DFT results

O at an interstitial site in amorphous InGaZnO4 formed by cooling at 270 K/ps, mean over sites
functional: HSE06 hybrid DFT
remark: a learned potential made the glass; not checked against measurements, and a related check on crystals missed
(0/2−) CTL above the VBM: 1.43 eV

cubic Y2O3 (space group Ia-3), interstitial Pt
functional: r2SCAN with HSE06 band edges
remark: a lower state may be missing; spin-orbit coupling matters here, and is left out; less sure for a partly filled d or f shell; an unsure finite-size correction; a charge may not be stable; the host's gap may be too narrow
(4+/3+) CTL above the VBM: 1.40 eV
(4+/3+) CTL below the CBM: 4.25 eV
(3+/2+) CTL above the VBM: 1.57 eV
(3+/2+) CTL below the CBM: 4.08 eV

InAl7N8 (space group No. 8), interstitial Co (Co(i)), an ordered alloy
functional: HSE06 hybrid DFT
remark: a lower state may be missing; less sure for a partly filled d or f shell; a charge may not be stable; the host's gap may be too narrow; this method missed its lab check
(0/1−) CTL above the VBM: 4.50 eV
(0/1−) CTL below the CBM: 0.05 eV

beta-silicon nitride (space group No. 176), Pt substituting for Si (Pt(Si)), net spin 0 μB at charge -2 and 1 μB at charge -3
functional: r2SCAN meta-GGA
remark: the spin is unsure; this method missed its lab check
(2−/3−) CTL above the VBM: 3.00 eV
(2−/3−) CTL below the CBM: 1.99 eV

2H-tungsten diselenide, Mg substituting for W (Mg(W))
functional: DD-RSH-CAM
(0/1−) CTL above the VBM: 0.34 eV
(0/1−) CTL below the CBM: 1.17 eV
(1−/2−) CTL above the VBM: 1.10 eV
(1−/2−) CTL below the CBM: 0.41 eV

rock salt magnesium oxide, S substituting for O (S(O)), net spin 0 μB at charge +4 and 1 μB at charge +3
functional: HSE06 hybrid DFT
remark: one charge is never the lowest (negative U); an unsure charge correction
(4+/3+) CTL above the VBM: 1.19 eV
(4+/3+) CTL below the CBM: 5.35 eV

3C-SiC (space group F-43m), Gd on Si's site
functional: DD-RSH-CAM
remark: this method missed its lab check; 4f levels left out
(1+/0) CTL above the VBM: 0.55 eV
(1+/0) CTL below the CBM: 1.90 eV
(0/1−) CTL above the VBM: 1.19 eV
(0/1−) CTL below the CBM: 1.25 eV

Al7BN8 (space group No. 8), In substituting for Al (In(Al)), an ordered alloy, on the 4b site with 4 N neighbours at a mean 1.90 Å
functional: HSE06 hybrid DFT
remark: a charge may not be stable; the host's gap may be too narrow
(3+/2+) CTL above the VBM: 0.15 eV
(3+/2+) CTL below the CBM: 4.91 eV

cuprous oxide (Cu2O) (space group No. 224), defect pair of Cl substituting for O and interstitial H (Cl(O)–H(i)), in its lowest form at each charge
functional: HSE06 hybrid DFT
remark: not checked against measurements
(0/1−) CTL above the VBM: 1.90 eV
pressure coefficient of the energy separation from the VBM up to the (0/-1) level: -59 meV/GPa
pressure dependence of the (0/-1) level depth below E_C, d(E_C − E_T)/dP: 83 meV/GPa

m-hafnium oxide, defect pair of Al substituting for Hf and N substituting for O (Al(Hf)–N(O)), in its lowest form at each charge
functional: DD-r2SCAN
remark: the pair may not be bound; its two charges lie on unlike sites or axes; not checked against measurements
(2+/2−) CTL above the VBM: 2.80 eV
pressure coefficient of the energy separation from the VBM up to the (+2/-2) level: 6 meV/GPa
pressure dependence of the (+2/-2) level depth below E_C, d(E_C − E_T)/dP: 2 meV/GPa

zinc-blende AlP (space group F-43m), interstitial C
functional: G0W0@r2SCAN + r2SCAN relaxation energies
remark: a lower state may be missing; a charge may not be stable; not converged with the cell's size; not checked against measurements
(2+/1+) CTL above the VBM: 0.44 eV
(1−/2−) CTL above the VBM: 2.46 eV

B-Ta2O5 (space group C2/c), interstitial C
functional: G0W0@r2SCAN + r2SCAN relaxation energies
remark: a lower state may be missing; the host's gap is unsure; not converged with the cell's size; not checked against measurements
(4+/0) CTL above the VBM: 3.51 eV
(0/2−) CTL above the VBM: 3.89 eV

zinc-blende InP (space group F-43m), Zr on In's site
functional: HSE06 hybrid DFT
remark: less sure for a partly filled d or f shell; this method missed its lab check
(1+/0) CTL above the VBM: 1.37 eV
(1+/0) CTL below the CBM: 0.05 eV

HZO (HfZrO4) (space group No. 2), C substituting for O (C(O)), an ordered alloy, on the 2i site with 1 Hf + 2 Zr + 1 O neighbours at a mean 2.20 Å
functional: DD-RSH-CAM
remark: an unsure finite-size correction
(6+/4+) CTL above the VBM: 3.19 eV
(6+/4+) CTL below the CBM: 3.33 eV

silicon-I, interstitial Tc (Tc(i)), net spin 0 μB at charge +1 and 1 μB at charge 0
functional: r2SCAN meta-GGA
remark: this method missed its lab check
(1+/0) CTL above the VBM: 0.37 eV
(1+/0) CTL below the CBM: 0.41 eV

2H-tungsten disulfide (space group No. 194), Er substituting for W (Er(W))
functional: HSE06 hybrid DFT
remark: the carriers may be the host's own; not checked against measurements; 4f levels left out
(1−/2−) CTL above the VBM: 0.95 eV
(1−/2−) CTL below the CBM: 0.64 eV

rutile (titanium dioxide), interstitial K (K(i))
functional: DD-RSH-CAM
remark: a lower state may be missing; this method missed its lab check
(1+/0) CTL above the VBM: 3.39 eV
(1+/0) CTL below the CBM: 0.69 eV

substitutional Si on the N site (Si_N) in freestanding monolayer h-BN
functional: rev-vdW-DF2
remark: such values missed their lab check
(1+/0) CTL above the VBM: -0.20 eV
ε(+1/0) vs. vacuum: -6.17 eV
(0/1−) CTL above the VBM: 2.38 eV
ε(0/-1) vs. vacuum: -3.60 eV

NO-for-Te substitution in a suspended 2H-MoTe2 monolayer
functional: dielectric-dependent range-separated hybrid r2SCAN
remark: such values missed their lab check
(1+/0) CTL above the VBM: 0.35 eV
(1+/0) CTL below the CBM: 1.55 eV
ε(+1/0) vs. vacuum: -5.05 eV
(0/1−) CTL above the VBM: 1.20 eV
(0/1−) CTL below the CBM: 0.71 eV
ε(0/-1) vs. vacuum: -4.20 eV

ScAl7N8 (space group No. 8), Mg substituting for Al (Mg(Al)), an ordered alloy, on the 2a site with 4 N neighbours at a mean 1.91 Å
functional: DD-RSH-CAM
remark: a lower state may be missing; a charge may not be stable; the carriers may be the host's own; this method missed its lab check
(1+/0) CTL above the VBM: 0.08 eV
(1+/0) CTL below the CBM: 5.93 eV

rutile germanium dioxide, Ru substituting for Ge (Ru(Ge)), in its lowest form at each charge
functional: r2SCAN meta-GGA
remark: not checked against measurements
(1+/0) CTL above the VBM: 0.31 eV
pressure coefficient of the energy separation from the VBM up to the (+1/0) level: -2 meV/GPa
pressure dependence of the (+1/0) level depth below E_C, d(E_C − E_T)/dP: 53 meV/GPa

O2 occupying one Se site in an unsupported 1T-phase ZrSe2 monolayer
functional: dielectric-dependent range-separated hybrid r2SCAN
remark: the defect holds the carrier little better than the perfect sheet does; the same atoms are lower as another defect; such values missed their lab check
(2+/0) CTL above the VBM: -0.21 eV
(2+/0) CTL below the CBM: 2.03 eV
ε(+2/0) vs. vacuum: -6.70 eV

Ag on Pd's site beside a vacancy of Se in free-standing monolayer PdSe2 (pentagonal)
functional: r2SCAN+rVV10 with spin–orbit coupling
remark: such values missed their lab check
(1+/0) CTL above the VBM: -0.13 eV
(1+/0) CTL below the CBM: 1.74 eV
ε(+1/0) vs. vacuum: -5.74 eV
(0/1−) CTL above the VBM: 0.99 eV
(0/1−) CTL below the CBM: 0.62 eV
ε(0/-1) vs. vacuum: -4.62 eV

low quartz (silica), defect pair of As substituting for Si and interstitial H (As(Si)–H(i)), net spin 1 μB at charge +1 and 0 μB at charge 0, in a metastable form at charge 0
functional: DD-r2SCAN
remark: one charge is never the lowest (negative U)
(1+/0) CTL above the VBM: 3.81 eV
(1+/0) CTL below the CBM: 6.77 eV

CO on S's site in free-standing monolayer 2H-MoS2
functional: rev-vdW-DF2
remark: such values missed their lab check
(1+/0) CTL above the VBM: -0.15 eV
(1+/0) CTL below the CBM: 1.87 eV
ε(+1/0) vs. vacuum: -6.31 eV
(0/1−) CTL above the VBM: 1.10 eV
(0/1−) CTL below the CBM: 0.63 eV
ε(0/-1) vs. vacuum: -5.06 eV

Se-site substitutional O2 in a single layer of GaSe in vacuum
functional: HSE06 hybrid DFT
remark: depends on the cell's size; the defect holds the carrier little better than the perfect sheet does; such values missed their lab check
(1−/2−) CTL above the VBM: 3.33 eV
(1−/2−) CTL below the CBM: -0.48 eV
ε(-1/-2) vs. vacuum: -2.98 eV

Cu atom dissolved interstitially in amorphous Zr2Al2O7, mean over cells' lowest sites
functional: r2SCAN+rVV10 on r2SCAN geometries
remark: not checked against measurements; a learned potential made the glass
(2+/1+) CTL above the VBM: 1.75 eV

bixbyite In2O3 (space group Ia-3), S on O's site
functional: DD-RSH-CAM
remark: the host's gap may be too wide
(4+/2+) CTL above the VBM: 1.99 eV
(4+/2+) CTL below the CBM: 1.69 eV
(2+/0) CTL above the VBM: 2.38 eV
(2+/0) CTL below the CBM: 1.30 eV

OH occupying one S site in an unsupported 1T-phase HfS2 monolayer
functional: r2SCAN+rVV10 with spin–orbit coupling
remark: depends on the cell's size; such values missed their lab check
(0/1−) CTL above the VBM: 1.68 eV
(0/1−) CTL below the CBM: -0.12 eV
ε(0/-1) vs. vacuum: -4.96 eV

cubic zinc selenide, B substituting for Se (B(Se))
functional: G0W0@r2SCAN + r2SCAN relaxation energies
remark: the host's gap may be too narrow; not converged with the cell's size; not checked against measurements
(1+/0) CTL above the VBM: 0.93 eV
measured: ZnSe (F-43m): defect level below the conduction band 25.6 meV (for B, donor)

cubic gallium arsenide, Pd substituting for Ga (Pd(Ga))
functional: DD-RSH-CAM
remark: spin-orbit coupling matters here, and is left out; a charge may not be stable; less sure for a partly filled d or f shell; a lower state may be missing
(1+/0) CTL above the VBM: 0.28 eV
(1+/0) CTL below the CBM: 1.29 eV
(0/1−) CTL above the VBM: 0.64 eV
(0/1−) CTL below the CBM: 0.93 eV
(1−/2−) CTL above the VBM: 1.17 eV
(1−/2−) CTL below the CBM: 0.40 eV

N on O's site in amorphous In-Zn oxide (In:Zn = 2:1), at an O site originally bonded to Zn at 2.09 Å, In at 2.15 Å, In at 2.17 Å, In at 2.21 Å
functional: HSE06 hybrid DFT
remark: a learned potential made the glass; not checked against measurements, and a related check on crystals missed; one site in one model
(1+/1−) CTL above the VBM: 1.61 eV